Q: What does DFT-HSE06 give for an O vacancy with added 2 F near the interface of SiO2 on the polar faces of 4H-SiC (d = 0.7 Å into a-SiO₂ from interface 2, 4H-SiC(000-1) C face / a-SiO₂) (remark: one site in one model; not checked against measurements)?
A: The −ΔE for the capture of 2 free F atoms, with q = 0 before and after capture is 8.45 eV, the binding energy (positive if bound) relative to 2 free F atoms (Fermi level at the VBM of 4H-SiC) is 8.45 eV and the binding energy (positive if bound) relative to 2 free F atoms (Fermi level at mid-gap of 4H-SiC) is 8.45 eV.